amorphous InGaZnO4 generated with a cooling rate of 270 K/ps, O atom (bonded to 2 In and 1 Zn; 3.26 Å from the defect) at an O vacancy holding one H (charge +1; as H on metal; the missing O was bonded to 1 In and 3 Zn; nearest metals Zn at 1.9 Å, Zn at 1.9 Å, Zn at 2.3 Å, In at 2.4 Å and Ga at 3.6 Å); LAK on r²SCAN geometries (remark: such values missed their lab check; a learned potential made the glass); electric quadrupole coupling constant C_Q of the O-17 nucleus: 4.91 MHz